First-principles data

tetragonal MgSc2Se4 (magnesium scandium selenide) in P-42m; r2SCAN meta-GGA; shear modulus (Hill average): 10.98 GPa; Young's modulus (Hill average): 29.30 GPa; elastic constant C11: 38.60 GPa; elastic constant C12: 26.60 GPa; elastic constant C13: 24.61 GPa; elastic constant C33: 36.34 GPa
monoclinic tin telluride (Sn5Te6) in C2/m, I substitutional on Te (site 1 of 2), 1 in 18; HSE06 hybrid DFT; density of states within about 0.4 eV of the Fermi level: 0.405 states/eV per atom
trigonal Zn4STe3 in P3m1, Ga substitutional on Zn (site 4 of 4), 1 in 16; DFT (PBEsol); substitution energy: 1.0 eV
monoclinic Fe-Pt-Ni compound FePt2Ni6 (001) in C2/m, 21.6 Å film; HSE06 hybrid DFT (remark: doubtful: the cells may be in different spin or electronic states, so their differences needn't come from the stated change); density of states within about 0.2 eV of the Fermi level: 0.239 states/eV per atom; spin polarisation near the Fermi level: 4.37 %; largest spin moment on one atom: 3.436 μB
trigonal indium aluminum arsenide (In2AlAs3) in P-3m1; MACE-MPA-0 (machine-learned potential); bulk modulus: 68 GPa
tetragonal barium titanium oxide (Ba3Ti2O6) in I4/mmm; r2SCAN meta-GGA; lattice constant a: 3.987 Å; lattice constant c: 21.72 Å; density: 5.807 g/cm³; mean distance to the nearest neighbour: 2.192 Å; shortest distance between two atoms: 1.926 Å
tetragonal Mo-Pd-Ag compound MoPd9Ag2 in P4/mmm, neutral missing Pd atom (site 1 of 4), 24-atom cell, from the pure elements; BEEF-vdW (remark: doubtful: it includes the strain energy of another functional's geometry); defect formation energy: 1.3 eV
triclinic In4Ga4Se7Te in P1, neutral Te-on-In antisite defect (site 4 of 4), 32-atom cell, from the pure elements; r²SCAN+rVV10; defect formation energy: 2.5 eV
C15 TaCo2, Ir substitutional on Co, 1 in 16; MS-PBEl (remark: doubtful: it includes the strain energy of another functional's geometry); substitution energy: -0.5 eV
MnAl2Ge, (001) film, about 8 Å thick (on the ordered crystal's own axes), with Tl for the outermost Al; BEEF-vdW; density of states within about 0.2 eV of the Fermi level: 0.656 states/eV per atom; spin polarisation near the Fermi level: -58.42 %; largest spin moment on one atom: 2.421 μB
Cu2SiS3 in Cmc21, (100) surface, 10.8 Å film; mBEEF; ionization potential: 5.4 eV
ZrIrGa2 in Cmcm, neutral B interstitial, 32-atom cell, from the pure elements; SG4 (remark: doubtful: it includes the strain energy of another functional's geometry); defect formation energy: 1.3 eV